Simulation summary

crystal & symmetry & case & functional & remark & result \\
\hline
HfO2 & Pca21 & Sc on Hf's site next to Si on Hf's site, charge -2, spin 1/2, about C1 symmetry, nucleus: O with 1 Si at 1.68 Å and 2 Hf at 2.17 to 2.22 Å, 1.68 Å from the atom with the most spin & DD-PBE0 on HSE06 geometries & the electron may be partly the host's own & isotropic ¹⁷O hyperfine coupling a -68.1 MHz; axial ¹⁷O hyperfine coupling b (A∥ = a + 2b) -10.8 MHz; net spin on the atom (in its Voronoi cell) 0.067 electrons \\
sapphire (Al$_2$O$_3$) & - & complex of magnesium replacing aluminum and magnesium replacing aluminum (MgAl–MgAl), charge -1, spin 1/2, about C1 symmetry, nucleus: O with 2 Al at 1.83 to 1.95 Å and 2 Mg at 2.02 to 2.29 Å, with the most spin & r²SCAN on HSE06 geometries & in a test radical the isotropic part was over 25% off the all-electron value & isotropic ¹⁷O hyperfine coupling a -77.0 MHz; axial ¹⁷O hyperfine coupling b (A∥ = a + 2b) -98.3 MHz \\